DFT results

Eu3 F2 In2 O5 (No. 139) was studied in LDA+U (remark: doubtful), where its density of states N(E) averaged over approximately EF ± 0.4 eV equals 0.125 states/eV per atom and its spin polarization ratio near the Fermi energy equals 82.01 %.
Within LDA, Mo3 N4 W1 (No. 186) ((0001) plane strained biaxially by -2%) is found to have a density of states N(E) averaged over approximately EF ± 0.4 eV of 0.406 states/eV per atom.
Ge3 I4 P4 Zn3 (No. 44) was studied in PBEsol, where its density of states N(E) averaged over approximately EF ± 0.4 eV equals 0.322 states/eV per atom.
Within PBEsol, Hf3TaSe7Te (P3m1) is found to have a density of states N(E) averaged over approximately EF ± 0.4 eV of 0.289 states/eV per atom.